Calculated properties

PBEsol gives LiScO2 [R-3m] a volume per atom of 12 Å³ per atom.
PBEsol predicts that ScF3 [P63/mmc] (on the lattice of YF3) has a direction-averaged hole mass m$_{h}$ (harmonic mean) of 2.536 m_e.
GW (G0W0 from HSE06) predicts that La$_{4}$Cu$_{4}$O$_{4}$SSe$_{3}$ [P4mm, #99] (+1.6% uniaxial strain along [110]) has a calculated bandgap of 2.8 eV.
MACE-MPA-0+D3(BJ) (machine-learned potential) predicts that Cd2Sn2PSb3 [C2] has a min. optical phonon freq. at Γ (imag. as negative) of 20.15 cm-1.
SevenNet-0 (machine-learned potential) predicts that TiSi2-type TiGe$_{2}$ (+2% uniaxial strain along [100]) has a strain energy of 1.465 meV atom⁻¹ and a uniaxial tensile stress (negative in compression) of 1.466 GPa.
HSE03 gives Ba$_{3}$Mg$_{2}$Cu$_{2}$As$_{4}$ [P$\bar{3}$m1, #164] a calculated E$_{g}$ (direct) of 1.041 eV and a median optical transition energy of 3.770 eV.
optPBE-vdW predicts that ZrPd2Si3 [I4/mmm] (on the lattice of ZrNi2Si3) has a calculated bandgap of 0.0 eV.
PET-OMat-S (machine-learned potential) predicts that TiTa$_{2}$CrN$_{4}$ [R3m, #160] has an elastic stiffness c44 of 134.1 GPa, a VRH Poisson's ratio of 0.325, a longitudinal acoustic velocity (polycrystalline average) of 5.861 km/s, a transverse sound velocity v$_{t}$ of the polycrystalline aggregate of 2.987 km/s and a Debye temperature derived from elastic moduli of 462.6 K.
LDA gives In$_{2}$AlGaS$_{4}$ [P1, #1] (on the lattice of In2AlGaSe4) a calculated E$_{g}$ (direct) of 1.361 eV.
SOGGA predicts that TaTiCo$_{2}$ [Pmmm, #47] (P4/mmm order) has a volume per atom of 13 Å³ per atom.
HISS+SOC gives Ag$_{2}$CdSnSTe$_{3}$ [Cm, #8] (Cm order with 67% unlike pairs) a calculated bandgap of 0.8 eV.
rev-vdW-DF2 gives TiRuBr$_{6}$ [P$\bar{3}$1m, #162] (+0.5% biaxial strain in the (0001) plane) a strain energy of -0.012 meV atom⁻¹ and a mean in-plane stress σ$_{∥}$ (positive = tensile) of 0.153 GPa.
vdW-DF2 gives BaLaFeTiO$_{6}$ [I$\bar{4}$, #82] (remark: not the ground state) a max. atomic spin moment m$_{s}$ of 3.877 μB.
HSE12 predicts that La$_{2}$YIn$_{3}$S$_{6}$ [C2/m, #12] (+0.75% biaxial strain in the (010) plane) has a calculated bandgap of 2.2 eV.
PET-OMat-S (machine-learned potential) gives MgSc$_{4}$Ag$_{2}$Zn [R$\bar{3}$m, #166] an elastic stiffness c44 of 24.00 GPa, a VRH Poisson's ratio of 0.313, a longitudinal acoustic velocity (polycrystalline average) of 4.655 km/s, a transverse sound velocity v$_{t}$ of the polycrystalline aggregate of 2.429 km/s and a Debye temperature derived from elastic moduli of 295.4 K.
r2SCAN gives Ba$_{2}$ZnP$_{2}$ [Cmc2$_{1}$, #36] a density of 4.436 g/cm^3, an average nearest-neighbour interatomic distance of 2.735 angstrom, a length of lattice vector a of 4.278 angstrom, a b of 18.05 angstrom, a c lattice constant of 7.796 angstrom and an average Zn-site bond length (3 nearest neighbors) of 2.428 angstrom.
PBEsol gives Hf3Fe2Ni [I4/mmm] a length of lattice vector a of 4.384 angstrom, a c lattice constant of 18.82 angstrom, a density of 12.96 g/cm^3 and an average nearest-neighbour interatomic distance of 2.680 angstrom.
r2SCAN+D3(BJ)-ATM gives AuBiTe [C2/c, #15] (+1.6% biaxial strain in the (001) plane) a volume per atom of 29 Å³ per atom.
RS-DDH predicts that C11H8BrN3O [P-1] (at 3 GPa) has a calculated bandgap of 3.9 eV.
PBEsol predicts that Ir$_{2}$CoPdSi$_{2}$ [P3m1, #156] (-2% biaxial strain in the (0001) plane) has a calculated bandgap of 0.0 eV.
MGGAC gives Ga5ScN6 [Pmm2] (on the lattice of Ga5AlN6) a calculated E$_{g}$ (direct) of 2.997 eV.
SevenNet-0 (machine-learned potential) predicts that Mn13Fe3 [Amm2] (-1.2% biaxial strain in the (100) plane) has a volume per atom of 11 Å³ per atom.
HSE06 predicts that Mn$_{2}$Ir$_{4}$InAl [P4/mmm, #123] has a total magnetic moment per atom of 1.1 μ_B/atom.
r2SCAN+rVV10 gives HfSnS$_{4}$ [P2/m, #10] an average Hf-site bond length (6 nearest neighbors) of 2.557 angstrom.